Computed values

According to HSE03, a sheet of Zr$_{3}$Se$_{5}$S (in the Sn$_{3}$Se$_{5}$S lattice) has a computed electronic band gap of 1.3 eV. At the AM05 level, hexagonal MoP (ε$_{biax}$ = +1.2% in the (0001) plane) shows a D(E) averaged from about 0.2 eV below to about 0.2 eV above E$_{F}$ of 0.415 states/eV per atom and an average Fermi velocity of 5.935 10⁵ m/s.